Simulation summary

formula; symmetry; system; theory; result
CoIr3Mn4Rh4Si4; P-43m; -; r²SCAN+rVV10; "DOS within ~0.4 eV of EF 0.237 states/eV per atom; spin polarization near EF 83.01 %; maximum atom-resolved spin moment 3.784 μB"
Ag3AlSn4Sr2; C222; Eu incorporated on the Sr sublattice (EuSr), 1 out of 6; GGA-PBEsol; "DOS within ~0.4 eV of EF 0.477 states/eV per atom; spin polarization near EF 44.59 %; total spin moment ms of the cell 6.897 μB; maximum atom-resolved spin moment 6.867 μB"
gamma-titanium aluminide; P4/mmm; -; BLYP; DOS within ~0.4 eV of EF 0.897 states/eV per atom
S2Te3Y6Zn; C2/m; -; HSE; DOS within ~0.4 eV of EF 0.330 states/eV per atom
Ag4Pt; I4/m; -; WC; DOS within ~0.4 eV of EF 0.291 states/eV per atom
Cu2NiPt; I-4m2; neutral vacant Cu site (VCu) (site 1 of 2), supercell of 32 atoms; r²SCAN; "DOS within ~0.4 eV of EF 0.755 states/eV per atom; spin polarization near EF -53.82 %; total spin moment ms of the cell 7.834 μB; maximum atom-resolved spin moment 0.827 μB"
As5In7Sb2; Immm; -; HSE; DOS within ~0.4 eV of EF 0.456 states/eV per atom
La3Sb2Sn; Immm; neutral Sn antisite on the Sb site (SnSb), supercell of 30 atoms; SOGGA; DOS within ~0.4 eV of EF 0.685 states/eV per atom